DFT results

[r²SCAN shifted to the HSE06 gap + SOC] Bi1 In1 O6 Te1 in P-31c: ordinary refractive index at 589 nm = 2.27, refractive index at 589 nm for light polarized along c = 2.25
[r²SCAN+rVV10 shifted to the HSE06 gap] RbCaICl2 in P4/mmm: n(0) = 1.71, high-frequency dielectric constant ε_∞ = 2.91, 589 nm refractive index = 1.74, birefringence Δn at long wavelengths = 0.027, birefringence at 589 nm = 0.031, Abbe number V_d = 34
[r²SCAN+rVV10] Br4 Gd4 Re1 in P4/ncc: electron effective mass = 1.60 mₑ
[r²SCAN] Fe4 Mo1 Rh1 in F-43m: stiffness coefficient c11 = 251 GPa, stiffness coefficient c12 = 163 GPa, stiffness coefficient c44 = 113 GPa
[r²SCAN] Cu1 Ge1 Tm1 in P6₃/mmc: cell volume per atom = 18 Å^3/atom
[r²SCAN+U shifted to the HSE06 gap] Ge1 Na1 O5 W1 in C2/c: refractive index at 589 nm for light polarized along c = 1.52, refractive index at 589 nm normal to the bc plane = 2.14, n_b(589 nm) = 2.18
[r²SCAN+U] As3 Mn3 O12 Sr1 in Imma: hole eff. mass (c direction) = 2.9 mₑ, hole effective mass along [100] = 6.1 mₑ
[r²SCAN] Cu3 Mg1 Zr2 in P-3m1: free-carrier plasma frequency = 2.45 eV, v_F,rms = 2.68 ×10⁵ m/s, bulk resistivity × electron mean free path = 23.4 ×10⁻¹⁶ Ω m², lowest Drude plasma frequency = 2.31 eV, largest principal value of ω_p = 2.70 eV, ρλ along the most favorable axis = 20.1 ×10⁻¹⁶ Ω m²